Crystal, Symmetry, Theory, Result
LiNbO3-type ReLiO3, -, r2SCAN meta-GGA, shortest Re–O distance 1.93 Å; shortest Li–O distance 2.00 Å
orthorhombic DyLiO2, "Pnma, orthorhombic", r2SCAN meta-GGA, shortest Li–O distance 1.90 Å; shortest Dy–O distance 2.20 Å
rhombohedral GdRbO2, "R-3m, rhombohedral", r2SCAN meta-GGA, shortest Gd–O distance 2.35 Å; shortest Rb–O distance 2.93 Å
Li2CoGeS4, Pc, r2SCAN meta-GGA, shortest Ge–S distance 2.22 Å; shortest Co–S distance 2.28 Å; shortest Li–S distance 2.40 Å